First-principles data

At the DFT-r2SCAN level, the NaLaTa₂O₇(101) surface (space group #74) shows a surface energy of 1.29 J/m2.
According to DFT-r2SCAN, Y₄MgS₇ (space group #12) has a ΔEf of -2.26 eV/atom.
At the DFT-r2SCAN level, Mg2P3Br (space group C2/c) shows a magnetic moment per atom of 0.00 μB per atom.
At the DFT-r2SCAN level, the CoAl₃(111) surface (space group #12) (ISPIN = 1) shows an E_vac − EF of 4.21 eV.
At the an estimate of Ce³⁺'s light (r2SCAN+U ΔSCF and a learned potential's force constants, scaled to measurement) level, lanthanum dicyanamide (space group #63) shows a predicted energy of the 5d–4f luminescence of Ce³⁺ of 3.19 eV.
According to the study of doping limits (r2SCAN+rVV10, against HSE06's band edges), BaSnS₃ (space group #62) has an EF − EV at the p-type doping limit of 0.22 eV, an n-type Fermi-level pinning position below the conduction band edge of -0.49 eV and a higher of the two doping limits, each measured into the gap from its band edge of 0.22 eV.
According to r2SCAN+rVV10, the (0001) surface of W3S14 (space group P3) (against: water) has a depth of the valence band maximum below the vacuum level in semilocal DFT of 5.80 eV and a depth of the conduction band minimum below the vacuum level in semilocal DFT of 3.74 eV.
At the DFT-r2SCAN level, dysprosium oxide (space group #166) shows an area-weighted mean surface energy from the Wulff construction of 0.80 J/m2, a Wulff area ratio A_{hkl}/A_total for the dominant form of 67 %, a flatness of the Wulff polyhedron of 3.94 and a formation energy of a 5 nm nanoparticle of -3.712 eV/atom.
At the DFT-r2SCAN level, Co3Ga3Ge (space group R-3m) shows an average formation energy E_f for a vacancy set of 0.09 eV.
At the DFT-HSE06 level, Na3Si2B6 (space group P-3m1) shows a calculated bandgap energy of 1.54 eV.
At the DFT-r2SCAN level, AlAsO4 (space group I41md) shows a crystal density of 5.12 g/cm3, an energy above the convex hull of competing phases of 22 meV/atom and a cohesive energy Ec of 5.12 eV/atom. In experiments on AlAsO4 (alarsite, P3121), the density is 3.32 g/cm³.
According to r2SCAN+rVV10, NaScZr₂S₆ (space group #162) has a shear modulus G of 22 GPa and a Young's modulus of 53 GPa.
According to r2SCAN+rVV10, K4LaBi3S8 (space group R-3m) has a magnetic moment per atom of 0.00 μB per atom.
At the DFT-r2SCAN level, HfSnO3 (space group P21/c) shows a crystal density of 8.13 g/cm3, an energy above the convex hull of competing phases of 41 meV/atom and a cohesive energy Ec of 6.43 eV/atom.
At the DFT-r2SCAN level, Al₂₆O₃₈(O₂) (space group #12) shows a calculated bandgap energy of 3.10 eV.
At the DFT-r2SCAN level, CdZnIn₄Se₄S₄ (space group #216) shows a volume of 24.1 A^3/atom.
At the DFT-r2SCAN level, manganese mononitride (space group #194) shows a volume of 9.3 A^3/atom.
At the HSEsol level, Cs₂CaCl₄ (space group #139) shows a calculated Eg^dir of 6.52 eV, a crystal density of 3.07 g/cm3 and an energy above the convex hull of competing phases of 0 meV/atom.
According to DFT-r2SCAN, the Ga₂V₄O₉(0001) surface (space group #165) has a surface energy of 1.29 J/m2.
At the r2SCAN+rVV10, for its lowest face level, NaHg₂AlTe₄ (space group #121) shows a surface energy of 0.20 J/m2 and an ionisation energy (IE) for this crystal face of 5.66 eV.
At the DFT-r2SCAN level, the Ta₂VC₃(101̄2) surface (space group #164) shows a surface energy of 1.54 J/m2.
According to DFT-r2SCAN, CuAlSnS4 (space group I-4) has a bulk modulus K of 45 GPa.
At the RPBE level, the (010) surface of Er3Ru2Ge3 (space group Cmcm) shows a non-dissociative N₂ adsorption energy with the RPBE functional of -0.49 eV.
According to DFT-r2SCAN, BaSc₃₁S₃₂ (space group #6) has a ΔEf of -2.00 eV/atom.